Simulation summary

InPdPtY, film, in (110) orientation,, ca. 12 Å thick, outermost indium exchanged for cadmium | HISS | N(E) within ~0.2 eV of E<sub>F</sub>: 0.414 states/eV per atom
Ga<sub>3</sub>AuSc<sub>4</sub> (P4/mmm), (110) surface, slab thickness = 11.8 Å | HSE06 | N(E) within ~0.2 eV of E<sub>F</sub>: 0.500 states/eV per atom
AuZr<sub>2</sub>C (Cmcm), (001) surface, slab thickness = 9.3 Å | PBEsol | N(E) within ~0.2 eV of E<sub>F</sub>: 0.738 states/eV per atom
TaHf<sub>2</sub>S<sub>4</sub>Se<sub>2</sub> (C2/m), nanosheet, N = 4 layers | rVV10 | N(E) within ~0.2 eV of E<sub>F</sub>: 0.360 states/eV per atom
Ti2NbGe6, (001) film, about 14 Å thick ({0001} on the underlying hexagonal axes), with Hf for the outermost Ti | r2SCAN | N(E) within ~0.2 eV of E<sub>F</sub>: 0.482 states/eV per atom
Cu<sub>2</sub>YMg<sub>4</sub> (R-3m), (10-11) surface, slab thickness = 4.1 Å | r2SCAN | N(E) within ~0.2 eV of E<sub>F</sub>: 0.635 states/eV per atom
Mn<sub>2</sub>Ge, film, in (10-10) orientation,, ca. 14 Å thick, outermost manganese exchanged for nickel | HSEsol | N(E) within ~0.2 eV of E<sub>F</sub>: 0.323 states/eV per atom | degree of spin polarisation around E<sub>F</sub>: -11.70 % | maximum spin magnetic moment on a single atom: 3.965 Bohr magnetons
AlTiZrSc (P4/nmm), (100) surface, slab thickness = 8.3 Å | r²SCAN+SOC | N(E) within ~0.2 eV of E<sub>F</sub>: 1.223 states/eV per atom
PdRu<sub>2</sub>Hf<sub>3</sub> (P4/mmm), (101) surface, slab thickness = 12.1 Å | BEEF-vdW | N(E) within ~0.2 eV of E<sub>F</sub>: 0.705 states/eV per atom
H2CoO2 (P-3m1) | rMGGAC | N(E) within ~0.2 eV of E<sub>F</sub>: 0.992 states/eV per atom | degree of spin polarisation around E<sub>F</sub>: -100 % | maximum spin magnetic moment on a single atom: 2.768 Bohr magnetons
Bi<sub>2</sub>CoLa<sub>4</sub> (I4/mmm), (100) surface, slab thickness = 12.4 Å | HISS | N(E) within ~0.2 eV of E<sub>F</sub>: 0.586 states/eV per atom
AgSr<sub>4</sub> (Fdd2), (010) surface, slab thickness = 3.8 Å | r2SCAN | N(E) within ~0.2 eV of E<sub>F</sub>: 1.456 states/eV per atom
Sn<sub>2</sub>Co (I4/mcm) | r2SCAN | N(E) within ~0.2 eV of E<sub>F</sub>: 0.450 states/eV per atom
CrV<sub>5</sub> (Cmmm), (100) surface, slab thickness = 10.4 Å | MS-PBEl | N(E) within ~0.2 eV of E<sub>F</sub>: 1.450 states/eV per atom
GaMg<sub>3</sub> (Pm-3m), (111) surface, slab thickness = 5.0 Å | r²SCAN+SOC (remark: doubtful) | N(E) within ~0.2 eV of E<sub>F</sub>: 0.378 states/eV per atom
CuRu<sub>2</sub>Sc<sub>3</sub> (P4/mmm), (110) surface, slab thickness = 4.5 Å | vdW-DF-C09 | N(E) within ~0.2 eV of E<sub>F</sub>: 0.892 states/eV per atom